{"compound": "bare Cu(100)", "system": "adsorbed atomic Cl, coverage 0.99 per nm²", "method": "r2SCAN on r2SCAN+rVV10 geometries", "work function with the adsorbate [eV]": 4.66}